Computed values

B20 MnSi [P2₁3], (001) slab, film thickness 8.9 Å by PBE => total magnetic moment per atom 0.76 μB per atom
W₂Mo₂S₃Se₅ [Pm], neutral Cu at an interstitial site, 24 atoms per supercell, pure elements as reference by PET-OMAD-S+D3(BJ) (machine-learned potential) => E_form 1.13 eV
Ti₂NbN₃ [I4/mmm], (001) slab, film thickness 12.8 Å by PBEsol => mean NN distance 2.070 Å, film thickness measured between the outermost atomic centers 10.81 Å, shortest interatomic distance d_min 1.992 Å
Ge3Si3N8 [R-3m], neutral Si vacancy, 28-atom cell by PBEsol (remark: doubtful) => M_tot per cell 0.001 Bohr magnetons, largest atomic spin magnetic moment 0.000 Bohr magnetons
Ga₂Al₃As₅ [I-4m2] by PBE => volume per atom 23.6 Å^3/atom
BiSbTe₃ [P2/m], free-standing 2D crystal, 1 layer thick by PBE+D3(BJ) => formation enthalpy -0.08 eV/atom
BaTaSbO6 [P312] by PBEsol => length of lattice vector a 5.370 Å, c 5.672 Å, mass density 6.283 g/cm³, mean NN distance 2.078 Å, shortest interatomic distance d_min 1.997 Å
GaAlP₂ [P-4m2], (100) slab, film thickness 13.6 Å by PBEsol+D3 => electron affinity χ 4.56 eV
AlPSe₄ [C2], neutral Al vacancy, 36-site supercell by LDA => M_tot per cell 0.973 Bohr magnetons, largest atomic spin magnetic moment 0.319 Bohr magnetons
IrCoAl₂ [Fm-3m], (110) slab, film thickness 8.3 Å by LDA => workfunction 5.02 eV
Rb₄PtPdC₄ [P-3m1], (11-20) slab, film thickness 10.7 Å by PBEsol => ionization potential 2.25 eV
Cu3TeS3Cl [R3m], neutral Cl vacancy, 32-atom cell by r2SCAN => average outward displacement of the defect's nearest neighbors 0.284 Å, maximum atomic displacement in the host lattice 0.297 Å
bcc Fe [Im-3m], (001) surface, 9.9 Å film by PBE => largest atomic spin magnetic moment 2.917 Bohr magnetons
zinc-blende ZnO, (110) slab, film thickness 11.3 Å by r2SCAN => surface formation energy 1.16 J/m^2
Ti₃CN₂ [P2₁/m], (100) slab, film thickness 15.7 Å by PBE => workfunction 3.87 eV
In9Al2GaAs12 [Cm] by LDA (remark: doubtful: it includes the strain energy of another functional's geometry) => mixing energy relative to In₃AlAs₄ and In₃GaAs₄ in the R3m structure 0.844 meV/atom